DFT results

According to DFT (r2SCAN), Cd4Hg6Se4Te5S (Pm) has a ΔH_mix relative to Cd2Hg3Se2Te3 (R3m) and Cd2Hg3Se2S3 (R3m) of -6.358 meV per atom.